Br12Ca4Na3Rb (space group Im-3, No. 204)
functional: r2SCAN+rVV10
mean atoms-in-molecules (AIM) charge on Rb: 0.88 e
mean atoms-in-molecules (AIM) charge on Na: 0.89 e
mean atoms-in-molecules (AIM) charge on Ca: 1.56 e
mean atoms-in-molecules (AIM) charge on Br: -0.82 e

SrZn3 (space group Pnma, No. 62)
functional: r²SCAN
mean atoms-in-molecules (AIM) charge on Sr: 1.35 e
mean atoms-in-molecules (AIM) charge on Zn: -0.45 e